{"compound": "ordered Na₂.₅Li₀.₅AlF₆", "space_group": "R3", "method": "r2SCAN", "B0 [GPa]": 57}
{"compound": "InZr₃N₄", "space_group": "R3̄m", "method": "r2SCAN", "net magnetic moment μ [μ_B/atom]": 0.0}
{"compound": "CdHfN₂", "space_group": "R3̄m", "method": "r2SCANh", "net magnetic moment μ [μ_B/atom]": 0.0}
{"compound": "Ta₂Mo₂O₁₁", "space_group": "C2/m", "method": "HSE06", "theoretical bandgap [eV]": 2.6}
{"compound": "SrCa3Al3Si5", "space_group": "P3m1", "method": "r2SCAN", "relative spread of the superconducting gap Δk across the Fermi surface in r2SCAN [%]": 90, "intrinsic coherence length ξ0 from r²SCAN [nm]": 204, "clean-limit London penetration depth (r2SCAN) [nm]": 79, "twice the first moment of the Eliashberg function α²F(ω) in r2SCAN [meV²]": 251, "logarithmic average phonon frequency ω_log in r2SCAN [meV]": 14.8}
{"compound": "Ca₃InN", "space_group": "Pm3̄m", "method": "r2SCAN", "electrical resistivity of a square nanowire 8 nm wide at 300 K (r2SCAN) [μΩ-cm]": 32.8}
{"compound": "Cu₆AlSi", "space_group": "Pmm2", "method": "r2SCAN", "enthalpy of formation [eV/atom]": -0.1}
{"compound": "lutetium bismuthide (LuBi)", "space_group": "P6̄m2", "system": "temperature: 600, bands: hse06", "method": "Boltzmann transport at a constant relaxation time (r2SCAN's bands fitted to HSE06's, without spin-orbit coupling)", "S (undoped, T = 600 K) [μV K⁻¹]": 29}
{"compound": "Ag2Mg2Fe(AsO4)3", "space_group": "C2/c", "system": "temperature: 300, mass of: As, mass: 31.0", "method": "Boltzmann equation in r2SCAN+U, with As's mass set to 31", "remark": "without scattering by spins", "lattice thermal conductivity along the b axis at 300 K (BTE, r2SCAN+U) with the atomic mass of one element modified [W m-1 K-1]": 1.26, "lattice thermal conductivity along the c axis at 300 K (BTE, r2SCAN+U, one element's mass altered) [W m-1 K-1]": 2.17}
{"compound": "ZnGa₂GeP₄", "space_group": "I4̄2m", "method": "HSE06", "V/N [Å³/atom]": 20}
{"compound": "PdGe3O8", "space_group": "Cmmm", "method": "HSE06", "net magnetic moment μ [μ_B/atom]": 0.0}
{"compound": "Dy₆ReO₁₂", "space_group": "P2₁/c", "method": "PBEsol", "B0 [GPa]": 149}
{"compound": "Gd2Hf2O7", "space_group": "Fd-3m", "method": "HSE06, on the structure from r2SCAN", "high-frequency dielectric constant": 4.06}
{"compound": "Cs4HgGa12Sb6P4", "space_group": "I-43m", "system": "temperature: 900, bands: hse06, carriers: electrons, doping: 19", "method": "AMSET without the carriers' screening of phonons (r2SCAN's bands fitted to HSE06's, with spin-orbit coupling)", "μn at 900 K from AMSET [cm2/V·s]": 84, "AMSET-calculated n-type mobility at 900 K along the axis with the second-highest mobility [cm2/V·s]": 84, "ratio of POP to total scattering rate for electrons in the pristine crystal at T = 900 K [%]": 89, "polar optical phonon scattering rate of electrons in the pure crystal at 900 K [per ps]": 45.8, "μe (n = 10¹⁹ cm⁻³, 900 K, AMSET) [cm2/V·s]": 67, "electron conductivity σn at 900 K (10¹⁹ electrons/cm³, AMSET) [S/cm]": 107}
{"compound": "Hf2TiO6", "space_group": "P42/mnm", "system": "(110) surface", "method": "r2SCAN+U", "IP [eV]": 7.7}
{"compound": "MnSnGeO₆", "space_group": "P312", "method": "r2SCAN+U", "shear modulus G [GPa]": 126, "Young's modulus E [GPa]": 319}